{"formula": "Sn3STe2", "sg": "P-3m1", "case": "uniaxial strain ε = +2% along [0001]", "xc": "DFT (PBEsol)", "elastic strain energy [meV atom⁻¹]": 1.597, "uniaxial stress (tension positive) [GPa]": 0.923}
{"formula": "NiFe", "sg": "Fd-3m", "xc": "EAM (force field)", "energy relative to the R-3m ordering [meV atom⁻¹]": 6.843}
{"formula": "NaLaRu2O6", "sg": "Amm2", "case": "(001) plane strained biaxially by +3%", "xc": "DFT (PBE)", "longest O bond length in the first coordination shell [Å]": 2.096, "strain along the (001) plane normal [%]": -2.869}
{"formula": "ytterbium titanate", "sg": "Fd-3m", "xc": "DFT (PBEsol)", "remark": "without LO-TO splitting", "maximum zone-center phonon frequency (no LO-TO splitting) [1/cm]": 790}
{"formula": "zinc(II) oxide", "case": "2D sheet", "xc": "DFT-LDA", "IP [eV]": 4.93}
{"formula": "bismuth antimonide", "sg": "F-43m", "xc": "PET-MAD-S 1.6 (machine-learned potential)", "E − E(R3m) [meV atom⁻¹]": 370.4}
{"formula": "TiReS4", "case": "2D sheet", "xc": "DFT (PBE)", "work function φ [eV]": 5.82}
{"formula": "KScHf2O6", "sg": "Amm2", "xc": "r2SCAN meta-GGA", "hole eff. mass (directional harmonic avg.) [m₀]": 1.758}